Calculated properties

| compound | space group | theory | compression modulus [GPa] |
|---|---|---|---|
| GaScTe3 | Pnma | r2SCAN+rVV10 | 27 |
| CrCsP2S7 | C2 | DFT-r2SCAN | 17 |
| Rh4Mn3Ta | P4/mmm | DFT-r2SCAN | 197 |
| Ni2PtGe | I4/mcm | DFT-r2SCAN | 209 |